Crystal, Space group, System, Functional, Result
rhombohedral HfRu, "R-3m, #166", -, DFT (PBEsol), c-axis resistivity scaling figure of merit (ρ_0λ) 19.98 10⁻¹⁶ Ω m²
rhombohedral NaNbO3(11-20) slab, "R3c, #161", slab thickness = 11.0 Å, DFT (PBEsol), surface energy per unit area 0.9 J m-2